With r²SCANh, we obtain for AgBiCu23As7S32 (P-42m) a D_calc of 4.67 g/cm3 and an energy relative to competing phases of 16 meV/atom. With r2SCAN, we obtain for a GaZn3Mg8Se12(40-1) slab (#8) a surface energy per unit area of 0.43 J/m2. Calculations on Ti5Na2B12 (#166) with r²SCAN+rVV10 yield an average volume per atom of 9.9 Å³/atom. Calculations on ReK2O3 (#71) with r²SCAN+rVV10 yield a heat of formation of -1.74 eV atom⁻¹. Calculations on Sn6PtRu2 (#164) with r2SCAN yield a modulus of rigidity (G) of 30 GPa and a tensile modulus of 82 GPa. With optB86b-vdW, we obtain for AgCs2SeCl (#36) a calculated direct gap E_g^dir of 0.54 eV. With r2SCAN, we obtain for an In2Zr3Sc3(01-12) slab (#166) a surface energy per unit area of 1.45 J/m2. Calculations on Cu3Mg2Ge (#194) with r2SCAN yield a bulk modulus K of 104 GPa. With r2SCAN, we obtain for the (11-20) surface of Hf3N4 (hafnium(IV) nitride) (#176) a surface energy per unit area of 1.44 J/m2. Calculations on Cr7NiN8 (#123) with r2SCAN yield a largest site-resolved magnetic moment of 2.35 μ_B, a saturation magnetisation μ_0M_s of 0.34 T, a magnitude of the spin polarisation of the Fermi-level density of states of 70 % and a lowest energy among non-FM spin configurations, referenced to FM of -175 meV per magnetic atom. With r²SCAN+U, we obtain for a Ta4Ni5Ba10O30(0001) slab (#166) (NM calculation) a surface energy per unit area of 0.74 J/m2. Calculations on Ba4B11O20F (#36) with r2SCAN yield a heat of formation of -2.90 eV atom⁻¹. Calculations on the (101) surface of Bi2WO6 (P212121) with r2SCAN yield a surface energy per unit area of 0.40 J/m2. With r2SCAN, we obtain for RbKHfO4 (#14) a tensile modulus of 48 GPa. Calculations on Nb4Se9I4 (#129) with r²SCAN+rVV10 yield a largest site-resolved magnetic moment of 0.30 μ_B, a saturation magnetisation μ_0M_s of 0.00 T and a lowest energy among non-FM spin configurations, referenced to FM of -2 meV per magnetic atom. Calculations on In26Zr (#139) with PBEsol yield an average volume per atom of 24.9 Å³/atom.